Simulation summary

Osmium replacing tantalum in TaSi2 [#180] (chemical potentials bounded by the elemental phases or spontaneous vacancy formation, competing compounds not considered) was studied in r²SCAN (remark: not checked against measurements), where its dissolution energy of Os from bulk Os (Ta-rich) equals 1.30 eV and its dissolution energy of Os from bulk Os (Si-rich) equals -0.08 eV.